Pb5S4Te in C2/m, (110) surface, 8.2 Å film by PBE => mean distance to the nearest neighbour 2.765 Å, distance between the film's outermost nuclei 6.968 Å, shortest distance between two atoms 2.653 Å
(112̄0)-oriented SrGeMoO₆ surface in P312, 5.2 Å thick film by PBE => theoretical band gap 2.51 eV
ordered Cd₀.₂₅Zn₀.₇₅Se₀.₅Te₀.₅ in Cmm2 by PBE => bulk modulus 46 GPa
CoNi2Si6 in Immm, (001) surface, 5.7 Å film by PBEsol => density of states within about 0.2 eV of the Fermi level 0.518 states/eV per atom
(010)-oriented ordered W₀.₇₅Mo₀.₂₅Si₂ surface in Cmmm, 3.9 Å thick film by PW91 => density of states within about 0.2 eV of the Fermi level 1.135 states/eV per atom
CaFCl in P6₃/mmc, Ca-site Sc (Sc_Ca), 1-in-8 replacement by PBE (remark: doubtful: it includes the strain energy of another functional's geometry) => substitution energy 2.30 eV
AlN in Fm-3m by PET-OMat-S (machine-learned potential) => formation energy -1.29 eV/atom; vs expt.: AlN (hexagonal, P63mc): formation enthalpy -318.6 kJ/mol, or -1.651 eV/atom
Os4Cd3Si3 in C2/m, (100) surface, 7.0 Å film by r2SCAN => work function 3.86 eV
γ-Ca₃P₂O₈ by PBE => hole mass (harmonic mean over directions) 2.123 m_e
tetragonal perovskite SrRuO₃ in I4/mcm by PBEsol => density of states within about 0.4 eV of the Fermi level 0.573 states/eV per atom, spin polarisation near the Fermi level -16.95 %, largest spin moment on one atom 1.103 μB; vs expt.: SrRuO3 (perovskite, Pnma): ordered moment 1.4 μB (for Ru, neutron diffraction)
(112̄0)-oriented AgCu₂Sn surface in P6̄m2, 8.1 Å thick film by r2SCAN (remark: doubtful: the cells may differ in a second way, such as a distortion that only some of them made, so their differences needn't come from the stated change) => surface energy 0.86 J/m2
ordered Mg₀.₅Zn₀.₅Te in Pmn2₁, neutral Zn-on-Te antisite defect (Zn_Te) (next to 3 Mg and 1 Zn), 32-atom cell, chemical potentials of the pure elements by PBE => formation energy 3.57 eV
(001)-oriented AuCuAl₂ surface in P2₁/m, 18.9 Å thick film by PBEsol (remark: doubtful) => density of states within about 0.2 eV of the Fermi level 0.254 states/eV per atom
ordered Sn₀.₁₂₅Si₀.₃₇₅Ge₀.₅ in P4̄3m by AM05 => theoretical band gap 0.24 eV
ordered MoS₀.₅SeTe₀.₅ in P3m1, Te-site As (As_Te) (site 2 of 2), 1-in-6 replacement by r2SCAN+D3(BJ) => substitution energy 0.31 eV
(100)-oriented Ba₂Mn₂OSe₂F₂ surface in I4/mmm, 4.2 Å thick film by PBEsol => electron affinity 3.60 eV